Within r2SCAN, NaPb2Se3 (space group Immm) is found to have a magnetic moment per atom of 0.00 Bohr magnetons per atom.
Within r2SCAN, LiMn4Al8 (space group I4/mmm) is found to have a magnetic moment per atom of 0.82 Bohr magnetons per atom.
Within HSE06, Sr2PN3 (space group Cm) is found to have a magnetic moment per atom of 0.00 Bohr magnetons per atom.
Within r2SCAN+rVV10, KZrTe2 (space group R3m) is found to have a magnetic moment per atom of 0.00 Bohr magnetons per atom.
CuZnGaS3 (space group C2221) was studied in r2SCAN, where its magnetic moment per atom equals 0.00 Bohr magnetons per atom.
Bi2Se2S (space group R-3m) was studied in r2SCAN+rVV10, where its magnetic moment per atom equals 0.00 Bohr magnetons per atom.
K5CuAs2 (space group P63/mmc) was studied in r2SCAN+rVV10, where its magnetic moment per atom equals 0.00 Bohr magnetons per atom.
Within r2SCAN, Gd2Pt2In (space group P4/mbm) is found to have a magnetic moment per atom of 0.00 Bohr magnetons per atom.
Within optB86b-vdW, CuSbSe2 (space group Cmc21) is found to have a magnetic moment per atom of 0.00 Bohr magnetons per atom.
Within r2SCAN, ScZr2Ge2 (space group P4/mbm) is found to have a magnetic moment per atom of 0.17 Bohr magnetons per atom.
Within r2SCAN, Rb3Np4O13 (space group Cmcm) is found to have a magnetic moment per atom of 0.00 Bohr magnetons per atom.
BaFeO2 (space group Fmm2) was studied in r2SCAN+U, where its magnetic moment per atom equals 0.00 Bohr magnetons per atom.
Ca3Ag2Al7 (space group R-3m) was studied in r2SCAN, where its magnetic moment per atom equals 0.00 Bohr magnetons per atom.
TiNbCo4Al2 (space group R-3m) was studied in r2SCAN, where its magnetic moment per atom equals 0.38 Bohr magnetons per atom.
Within r2SCAN, Fe2Mo3N6 (space group Cm) is found to have a magnetic moment per atom of 0.00 Bohr magnetons per atom.
Cs2NaTlF6 (space group Fm-3m) was studied in HSEsol, where its magnetic moment per atom equals 0.00 Bohr magnetons per atom.